Q: What does PET-OMAD-S (machine-learned potential) give for NbW₃ in P2/m, No. 10?
A: The shear modulus (Hill average) is 97.63 GPa, the Young's modulus (Hill average) is 260.1 GPa, the Poisson's ratio (Hill average) is 0.332, the longitudinal speed of sound in a polycrystal is 4.833 km/s, the transverse speed of sound in a polycrystal is 2.424 km/s and the elastic Debye temperature is 320.5 K.

Task: estimate the PET-OMat-S (machine-learned potential) result for IrNi₇Si₄ in P3̄m1, No. 164.
Answer: shear modulus (Hill average) 64.99 GPa, Young's modulus (Hill average) 177.2 GPa, elastic constant C11 338.8 GPa, elastic constant C12 221.5 GPa, elastic constant C13 131.0 GPa and elastic constant C33 320.6 GPa

Task: estimate the DFT-r2SCAN result for Li6MnCl8 in Fm-3m.
Answer: shear modulus (Hill average) 20.36 GPa, Young's modulus (Hill average) 50.17 GPa, elastic constant C11 54.42 GPa, elastic constant C12 19.61 GPa, elastic constant C44 22.60 GPa and largest spin moment on one atom 4.416 μB

Q: What does EAM (force field) give for Ta₃W₄ in R3, No. 146?
A: The shear modulus (Hill average) is 111.4 GPa, the Young's modulus (Hill average) is 291.6 GPa, the elastic constant C11 is 410.5 GPa, the elastic constant C12 is 180.4 GPa, the elastic constant C13 is 171.1 GPa and the elastic constant C33 is 428.0 GPa.

Task: estimate the EAM (force field) result for Fe2Pt3Ni3 in Pmmm.
Answer: shear modulus (Hill average) 52.01 GPa and Young's modulus (Hill average) 143.3 GPa

Task: estimate the DFT-PBE result for NaLaTi₂O₆ in Fm3̄m, No. 225 (at 12 GPa).
Answer: shear modulus (Hill average) 118.5 GPa, Young's modulus (Hill average) 303.6 GPa, elastic constant C11 423.5 GPa, elastic constant C12 135.7 GPa and elastic constant C44 104.0 GPa

Q: What does PET-OMat-S (machine-learned potential) give for TiWRh₂ in P4/mmm, No. 123?
A: The shear modulus (Hill average) is 81.94 GPa, the Young's modulus (Hill average) is 219.6 GPa, the elastic constant C11 is 415.7 GPa, the elastic constant C12 is 108.3 GPa, the elastic constant C13 is 164.6 GPa and the elastic constant C33 is 348.1 GPa.

Task: estimate the PET-OMat-S (machine-learned potential) result for InGa₄Bi₅ in R3m, No. 160.
Answer: shear modulus (Hill average) 16.51 GPa, Young's modulus (Hill average) 42.76 GPa, elastic constant C11 59.66 GPa, elastic constant C12 24.34 GPa, elastic constant C13 19.86 GPa and elastic constant C33 65.45 GPa